First-principles data

When LaZnSn2 in P4/nmm is calculated with r²SCAN, the lightness (L*) is 77, the color coordinate a* is 0.00, the CIE b* is 1 and the C*_ab is 1.

We ran r²SCAN on FeB-type TiSi in Pnma and found that its lightness (L*) is 76, its color coordinate a* is 1, its CIE b* is 4 and its C*_ab is 4.